First-principles data

Task: estimate the PBEsol result for Pt1 W3 (space group Pm-3n).
Answer: energy of formation 0.00 eV/atom